Simulation summary

crystal	symmetry	functional	remark	result
V4Mg2O9	C2/c	DFT-HSE06	-	largest atomic moment 1.48 μB; magnetisation 0.47 T; lead of parallel spins over the best other order 2 meV per magnetic atom
Fe5CoGe6	P2/m	DFT-r2SCAN	-	largest atomic moment 2.39 μB; magnetisation 0.00 T; size of the spin polarisation at Fermi level 0.00 %; lead of parallel spins over the best other order -29 meV per magnetic atom
Ti4CN	Imma	DFT-r2SCAN	the magnetic order is undecided	largest atomic moment 0.07 μB; magnetisation 0.07 T; size of the spin polarisation at Fermi level 24 %; lead of parallel spins over the best other order 2 meV per magnetic atom
spinel V2AlO4	Fd-3m	DFT-r2SCAN	-	largest atomic moment 1.77 μB; magnetisation 0.00 T; size of the spin polarisation at Fermi level 0.00 %; lead of parallel spins over the best other order -219 meV per magnetic atom
V6Cd2Mg3Cu3PbO24	P1	r²SCAN+U	the magnetic order is undecided	largest atomic moment 0.73 μB; magnetisation 0.02 T; lead of parallel spins over the best other order -12 meV per magnetic atom
Cr4FeMgO8	F-43m	DFT-r2SCAN	the magnetic order is undecided	largest atomic moment 3.22 μB; magnetisation 0.16 T
Pt7MnGe2	I4/mmm	DFT-r2SCAN	-	largest atomic moment 4.17 μB; magnetisation 0.00 T; size of the spin polarisation at Fermi level 0.00 %; lead of parallel spins over the best other order -9 meV per magnetic atom
Co2NbB	P21/c	DFT-r2SCAN	-	largest atomic moment 1.28 μB; magnetisation 0.00 T; size of the spin polarisation at Fermi level 0.00 %; lead of parallel spins over the best other order -27 meV per magnetic atom
CoFeSi	P-3m1	DFT-r2SCAN	-	largest atomic moment 2.92 μB; magnetisation 1.09 T; size of the spin polarisation at Fermi level 100 %; lead of parallel spins over the best other order 70 meV per magnetic atom
Co7Sc4Ge6	Im-3m	DFT-r2SCAN	-	largest atomic moment 0.88 μB; magnetisation 0.00 T; size of the spin polarisation at Fermi level 0.00 %
NiSeO4	Cmcm	DFT-r2SCAN	-	largest atomic moment 1.66 μB; magnetisation 0.00 T; lead of parallel spins over the best other order -21 meV per magnetic atom
MnCd3Te4	Pmm2	r²SCAN+rVV10	-	largest atomic moment 4.36 μB; magnetisation 0.00 T; lead of parallel spins over the best other order -29 meV per magnetic atom